Simulation summary

Calculations on Y2ZnTl (space group Fm-3m) with LDA yield a repulsion by spin fluctuations μₛ of 0.36.